Computed values

1. Na2Ba3C6S4 (space group R-3m): HSE06 hybrid DFT theoretical electronic band gap 0.00 eV
2. Ba2MoReO6 (space group Fm-3m): r2SCAN+U shear modulus G 80 GPa, Young's modulus of elasticity 207 GPa
3. CsPbBr2Cl (space group Pnma): PBEsol, fully quasi-harmonic direction-averaged CLTE (PBEsol, full QHA, T = 300 K) 41.3 10⁻⁶/K
4. UTeO6 (space group R-3, No. 148): r2SCAN meta-GGA compression modulus 42 GPa